Formula; Symmetry; Case; Theory; Work function Φ [eV]
Au1 Pt2 Te3 (0001) surface; P-3m1, no. 164; film thickness 15.3 Å; r²SCAN+SOC; 4.88